DFT results

[r2SCAN] underdense amorphous InGaZnO4 of density 5.24 g/cm³, In atom (neighbours O at 2.09, 2.15, 2.17 and 2.19 Å; nearest metal Zn at 2.91 Å; 2.23 Å from the defect) at an O vacancy (charge +1; the missing O was bonded to 1 In, 1 Ga and 1 Zn; nearest metals Ga at 1.7 Å, In at 2.2 Å, Zn at 3.0 Å, Zn at 3.4 Å and Zn at 3.8 Å) (remark: not checked against measurements; a learned potential made the glass; this method's Ga and In couplings were 30 to 70% too small in two measured radicals; the isotropic part lacks core polarization; this form is never the stable one in HSE06): isotropic ¹¹⁵In hyperfine coupling = 497 MHz, principal ¹¹⁵In hyperfine value (smallest in size) = 456 MHz, principal ¹¹⁵In hyperfine value (middle in size) = 461 MHz, principal ¹¹⁵In hyperfine value (largest in size) = 574 MHz
[PBEsol + Boltzmann transport with a constant mean free path] Sc2BC2 (I4/mmm, no. 139), structure optimized with r2SCAN (remark: not checked against measurements): transverse orbital magnetoresistance Δρ/ρ (averaged over three axes, with field times mean free path at 100 T nm) = 0.82 %, transverse orbital magnetoresistance Δρ/ρ (averaged over three axes, with field times mean free path at 1000 T nm) = 16 %, longitudinal orbital magnetoresistance Δρ/ρ (averaged over three axes, with field times mean free path at 100 T nm) = 0.35 %, longitudinal orbital magnetoresistance Δρ/ρ (averaged over three axes, with field times mean free path at 1000 T nm) = 8.7 %
[r²SCAN + Boltzmann transport with a constant relaxation time] tungsten digermanide (Pnma, no. 62), relaxed using the r2SCAN functional, b the shortest axis and c the longest (remark: this method missed its lab check on Hall coefficients for a constant mean free path; a component's sign depends on the scattering that is assumed): ordinary weak-field Hall coefficient at 295 K (negative if electron-like) (field along a) = -0.334 ×10⁻¹⁰ m³/C, ordinary weak-field Hall coefficient at 295 K (negative if electron-like) (field along b) = -68.9 ×10⁻¹⁰ m³/C, ordinary weak-field Hall coefficient at 295 K (negative if electron-like) (field along c) = -38.4 ×10⁻¹⁰ m³/C, ordinary weak-field Hall coefficient at 295 K (negative if electron-like) (averaged over directions) = -35.9 ×10⁻¹⁰ m³/C
[RPBE ΔSCF on r²SCAN+rVV10 geometries] O(2×2)/Ru(0001) surface with hcp-site O at 1/4 ML coverage, surface Ru atom (bonded to 9 Ru, and to N of the adsorbate; 1.2 Å below the adsorbate-free surface's top heavy atom) beside reacted N2O (split into N2 (on Ru) and O (on Ru)), surface coverage 0.99 nm⁻² (remark: other products may be lower): core-level Ru 3d5/2 binding energy (from the Fermi level, calibrated to one measured line) = 279.84 eV, core-level Ru 3d5/2 binding-energy shift (relative to the substrate's own line) = -0.16 eV
[r²SCAN with HSE06 band edges] sinoite (disilicon dinitride oxide), copper interstitial defect, chemical potentials referenced to the elemental phases (remark: a lower state may be missing; not checked against measurements): formation energy with Fermi level in mid gap = 2.66 eV, most stable charge with Fermi level in mid gap = 1 e
[r²SCAN+rVV10] HF/Si0.5Ge0.5(100)-p(2×2), bare surface, buckled dimers, intact molecule, surface coverage 0.82 nm^-2 (remark: one random arrangement of the alloy): deformation energy of the surface = 0.06 eV, deformation energy of the adsorbate = 0.03 eV, interaction energy of the deformed adsorbate and surface = -0.44 eV, nonlocal dispersion term of the adsorption energy = -0.07 eV, zero-point energy change on adsorption = 0.05 eV, highest harmonic wavenumber of the adsorbate = 3359 cm-1
[ωB97X-D3(BJ)] gaseous TaF4(OSiMe3)⁻, doublet, anion of: tetrafluoro(trimethylsiloxo)tantalum: shortest Ta-F distance (center to ligand) = 1.930 Å, longest Ta-F distance (center to ligand) = 1.978 Å, Ta-O distance = 1.961 Å, smallest F-Ta-F angle = 84 degrees, largest F-Ta-F angle = 157 degrees, smallest F-Ta-O angle = 84 degrees
[rev-vdW-DF2] gaseous Ga3(NMe2)3H6 in the saturated vapor over solid Ga3(NMe2)3H6, molecular crystal, space group P21/c, 4 formula units per primitive cell (remark: this method missed its lab check on differences between like compounds; melting and decomposition are ignored; this method overstates metal-organics' vapor pressures, on average over tenfold; this functional's sublimation energies depend on the pseudopotentials): mole fraction (at the temperature where the vapor pressure is 1 Torr) = 1